Task: estimate the r2SCAN result for monoclinic CuAu₈Ga₂ (C2/m, #12).
Answer: quadrupole coupling size (Ga) 31.7 MHz and highest NQR line (Ga) 16.3 MHz

Task: estimate the r2SCAN+rVV10 result for GeI3Cl (Pmn21).
Answer: quadrupole coupling size (Cl) 49.3 MHz and highest NQR line (Cl) 24.7 MHz

Q: What does r2SCAN give for tetragonal HfZrRhZn (P4mm, #99)?
A: The quadrupole coupling size (Zn) is 4.05 MHz and the highest NQR line (Zn) is 1.22 MHz.

Q: What does r2SCAN+rVV10 give for monoclinic C₅H₅ClCuN₃O₂ (P2₁/c, #14)?
A: The quadrupole coupling size (Cl) is 11.2 MHz and the highest NQR line (Cl) is 6.29 MHz.

Q: What does r2SCAN+rVV10 give for tetragonal KBa₄Sb₃O (I4/mcm, #140)?
A: The quadrupole coupling size (Ba) is 45.5 MHz, the highest NQR line (Ba) is 26.2 MHz, the field gradient Vzz (O) is -0.29 ×10²¹ V/m², the field gradient's asymmetry (O) is 0.00, the quadrupole coupling size (O) is 0.177 MHz and the highest NQR line (O) is 0.053 MHz.

Task: estimate the r2SCAN result for monoclinic KLuSiS₄ (P2₁, #4).
Answer: quadrupole coupling size (Lu) 786 MHz, highest NQR line (Lu) 159 MHz, field gradient Vzz (Si) -1.05 ×10²¹ V/m² and field gradient's asymmetry (Si) 0.71

Q: What does r2SCAN give for tetragonal KLiMnS₂ (I4̄m2, #119)?
A: The quadrupole coupling size (Li) is 0.0063 MHz, the highest NQR line (Li) is 0.0032 MHz, the field gradient Vzz (Mn) is 2.09 ×10²¹ V/m², the field gradient's asymmetry (Mn) is 0.00, the quadrupole coupling size (Mn) is 16.7 MHz and the highest NQR line (Mn) is 5.00 MHz.

Q: What does r2SCAN give for orthorhombic Hf₂Rh₅Sb (Pbam, #55)?
A: The quadrupole coupling size (Sb) is 145 MHz and the highest NQR line (Sb) is 42.5 MHz.

Q: What does r2SCAN give for monoclinic Sc₂TiCo₂ (C2/c, #15)?
A: The quadrupole coupling size (Ti) is 22.9 MHz, the highest NQR line (Ti) is 4.67 MHz, the field gradient Vzz (Co) is -1.76 ×10²¹ V/m², the field gradient's asymmetry (Co) is 0.18, the quadrupole coupling size (Co) is 17.9 MHz and the highest NQR line (Co) is 3.83 MHz.

Q: What does r2SCAN+U give for Ac3Ni2ScO9 (P-3m1)?
A: The quadrupole coupling size (Sc) is 2.47 MHz and the highest NQR line (Sc) is 0.530 MHz.

Task: estimate the r2SCAN result for orthorhombic LiCe₂HO₃ (Immm, #71).
Answer: quadrupole coupling size (H) 0.018 MHz and highest NQR line (H) 0.014 MHz

Task: estimate the r2SCAN+rVV10 result for orthorhombic SrGdCuTe₂Se (Cmcm, #63).
Answer: quadrupole coupling size (Gd) 79.9 MHz, highest NQR line (Gd) 40.9 MHz, field gradient Vzz (Cu) -0.42 ×10²¹ V/m², field gradient's asymmetry (Cu) 0.67, quadrupole coupling size (Cu) 2.23 MHz and highest NQR line (Cu) 1.20 MHz